We ran r²SCAN+rVV10 on Li4NbO4 (lithium niobium oxide) (No. 87) (at p = 16 GPa) and found that its mean density of states in a window of roughly ±0.2 eV centred on EF is 0.025 states/eV per atom.